Simulation summary

Formula  Case  Theory  Remark  ΔRA relative to the clean boundary [fΩ m²]  Resistance–area product (RA) [fΩ m²]  Mean probability of electron backscattering at the interface [%]  Landauer conductance per unit area [×10¹⁵ S/m²]
fcc Ir Σ7(321)[-111] symmetric tilt GB with B solute  interstitial occupancy, solute areal density of 1.21×10¹⁴ cm⁻²  PBEsol + Landauer transport  the same calculation in r2SCAN missed its lab check on pure metals' clean boundaries; may not be converged  -0.048  0.675  57.7  0.8544